Ti3Fe2Al (P4/mmm) / PBEsol / density of states N(E) averaged over approximately E$_F$ ± 0.4 eV 0.801 states/eV per atom
tetragonal Fe$_6$Pt$_3$PdNi$_2$ (P4/mmm) / HSE06 / density of states N(E) averaged over approximately E$_F$ ± 0.4 eV 0.459 states/eV per atom / near-E$_F$ spin polarization -54.07 % / highest spin moment of any atom 3.391 μB
tetragonal Ba$_2$Au$_4$In$_3$Sb (P$\bar{4}$m2), neutral V$_{\mathrm{Au}}$ center (site 1 of 3), simulation box of 30 atoms / r2SCAN / density of states N(E) averaged over approximately E$_F$ ± 0.4 eV 0.477 states/eV per atom
trigonal ordered TaW$_{1.5}$Mo$_{0.5}$N$_3$ (P3m1), neutral V$_{\mathrm{Mo}}$ center, simulation box of 48 atoms / HSE06 / density of states N(E) averaged over approximately E$_F$ ± 0.4 eV 0.342 states/eV per atom
tetragonal IrCu$_2$Al$_9$ (P4/mmm), neutral V$_{\mathrm{Cu}}$ center, simulation box of 48 atoms / r2SCAN+SOC / density of states N(E) averaged over approximately E$_F$ ± 0.4 eV 0.320 states/eV per atom
tetragonal SrFe$_2$Se$_4$ (I4/m) / r2SCAN / density of states N(E) averaged over approximately E$_F$ ± 0.4 eV 0.487 states/eV per atom / near-E$_F$ spin polarization 56.75 % / highest spin moment of any atom 2.839 μB
orthorhombic Cu$_2$O$_3$ (Cmmm), Ni$_{\mathrm{Cu}}$ center (site 2 of 3), substituted fraction x = 1/12 / PBEsol / density of states N(E) averaged over approximately E$_F$ ± 0.4 eV 0.673 states/eV per atom / near-E$_F$ spin polarization -0.79 % / net μ$_{spin}$ per cell 2.552 μB / highest spin moment of any atom 0.149 μB
monoclinic TiAu$_4$ (C2/m) / HSE06 / density of states N(E) averaged over approximately E$_F$ ± 0.4 eV 0.475 states/eV per atom
Mo2GaB (P63/mmc) / mBEEF / density of states N(E) averaged over approximately E$_F$ ± 0.4 eV 0.440 states/eV per atom
monoclinic Ta$_4$NbMo$_2$C$_7$ (Cm), neutral Mo$_{\mathrm{Ta}}$ center (site 3 of 4), simulation box of 42 atoms / HSE06 / density of states N(E) averaged over approximately E$_F$ ± 0.4 eV 0.287 states/eV per atom
orthorhombic SrFeN$_2$ (Cmce) / PBEsol / density of states N(E) averaged over approximately E$_F$ ± 0.4 eV 0.630 states/eV per atom
orthorhombic ZrTi$_2$N$_4$ (Cmcm) / vdW-DF3-opt1 / density of states N(E) averaged over approximately E$_F$ ± 0.4 eV 0.099 states/eV per atom
tetragonal BaIrRhP$_2$ (I$\bar{4}$m2), neutral V$_{\mathrm{Ir}}$ center, simulation box of 25 atoms / r2SCAN-L / density of states N(E) averaged over approximately E$_F$ ± 0.4 eV 0.557 states/eV per atom
tetragonal Sr$_2$Ni$_4$SnSb$_3$ (P$\bar{4}$m2) / r2SCAN+rVV10 / density of states N(E) averaged over approximately E$_F$ ± 0.4 eV 0.556 states/eV per atom
hexagonal V$_3$S$_4$ (P6$_3$/m), F$_{\mathrm{S}}$ center (6-fold site), substituted fraction x = 1/16 / HSE03 / density of states N(E) averaged over approximately E$_F$ ± 0.4 eV 0.293 states/eV per atom
TaW3S7Te (P3m1) / rev-vdW-DF2 / density of states N(E) averaged over approximately E$_F$ ± 0.4 eV 0.217 states/eV per atom